Simulation summary

Task: estimate the r2SCAN meta-GGA result for a Ga atom (bonded to 5 O; 3.77 Å from the defect) at an O vacancy (charge +2; the missing O was bonded to 1 Ga and 2 Zn; nearest metals Zn at 2.3 Å, Zn at 3.0 Å, Ga at 3.4 Å, Zn at 3.5 Å and Ga at 3.6 Å) in am-InGaZnO4 (remark: not checked against measurements; a learned potential made the glass; includes a lasting rearrangement of the glass; without the cell's charged background, about 0.2 eV higher per unit of positive charge; with the core hole its sign may differ).
Answer: Ga 1s binding energy shift without final-state effects, relative to the Ga average in the defect-free film 0.23 eV and initial-state Ga 1s core-level binding energy shift relative to the same atom in the defect-free structure 0.11 eV